Simulation summary

According to r2SCAN, the (100) surface of NbTcO4 [I41md] has an electron work function of 4.68 eV. According to r2SCAN, Ag$_{12}$Au$_{17}$(100) [I$\bar{4}$3m] has an electron work function of 4.66 eV. According to r2SCAN, Mn$_{2}$Co$_{4}$SiAs(011) [P2$_{1}$/m] has an electron work function of 4.30 eV. According to r2SCAN, Mn$_{2}$Pt$_{2}$AlSi(102) [P2$_{1}$/m] has an electron work function of 4.33 eV. At the r2SCAN level, the (10-12) surface of Mn3Al [P63/mmc] shows an electron work function of 4.01 eV. According to r2SCAN, HfZn$_{3}$(0001) [P$\bar{3}$m1] has an electron work function of 3.92 eV. At the PBEsol level, NiGa(201) [P2$_{1}$3] (treated as non-magnetic) shows an electron work function of 4.74 eV. At the r2SCAN level, FeSi-type AuBe(100) shows an electron work function of 4.75 eV. At the r2SCAN level, VCr$_{3}$Mn(511) [Cmmm] shows an electron work function of 4.58 eV. At the r2SCAN level, the (010) surface of Sn2Ge [C2/m] shows an electron work function of 4.50 eV. According to r2SCAN, Sc$_{3}$Zr$_{2}$Co$_{4}$Pd$_{6}$Al$_{5}$(116) [I$\bar{4}$m2] has an electron work function of 3.89 eV. At the r2SCAN level, MnPd$_{2}$(01$\bar{1}$1) [P$\bar{3}$m1] shows an electron work function of 4.65 eV. According to r2SCAN+rVV10, LiGeTe$_{2}$(11$\bar{2}$6) [R$\bar{3}$m] has an electron work function of 5.00 eV. At the r2SCAN level, Ta$_{9}$Ir$_{2}$Cu(10$\bar{1}$4) [P$\bar{3}$c1] shows an electron work function of 4.07 eV. At the r2SCAN level, the (103) surface of Nb3C2 [Fddd] shows an electron work function of 3.81 eV. According to r2SCAN, Co$_{2}$TiIn(10$\bar{1}$3) [P6$_{3}$/mmc] has an electron work function of 4.20 eV.